Simulation summary

Within PBE+D3(BJ), a 2D form of rhombohedral HfZrTiSe6 (hafnium zirconium titanium selenide) [R3] (2 monolayers) is found to have a cleavage energy of 0.49 J/m².
Within PBE+D3(BJ), a sheet of InGaSSe [R3m] (4 layers) is found to have a cleavage energy of 0.30 J/m².
A sheet of GeSSe [P3m1] (2 layers) was studied in PET-OMat-S+D3(BJ) (machine-learned potential), where its cleavage energy equals 0.35 J/m².
Within PBE+D3(BJ), a sheet of In2SeS [P-3m1] (1 layer) is found to have a cleavage energy of 0.30 J/m².
A 2D form of orthorhombic MnFeSeTe [Pmm2] (3 monolayers) was studied in PBE+D3(BJ), where its cleavage energy equals 0.64 J/m².
Within PBE+D4, a 2D form of rhombohedral Sb2SeTe2 [R3m] (1-layer-thick film) is found to have a cleavage energy of 0.55 J/m².
A 2D form of γ-InSe (2 monolayers) was studied in PBE+D3(BJ), where its cleavage energy equals 0.31 J/m².
Within PBE+D3(BJ), a 2D form of hexagonal ReSTe [P63mc] (2 monolayers) is found to have a cleavage energy of 0.72 J/m².
Within PBE+D3(BJ), a 2D form of monoclinic MoSeTe [P21/m] (1-layer-thick film) is found to have a cleavage energy of 0.53 J/m².
A 2D form of monoclinic WMo2S6 (tungsten molybdenum sulfide) [Cm] (3 monolayers) was studied in r²SCAN+D3(BJ), where its cleavage energy equals 0.48 J/m².
Within DFT (LDA), a sheet of 2H-SnS2 [P-3m1] (2 layers) is found to have a cleavage energy of 0.17 J/m².
Within r²SCAN+rVV10, a 2D form of massicot (PbO) (1-layer-thick film) is found to have a cleavage energy of 0.36 J/m².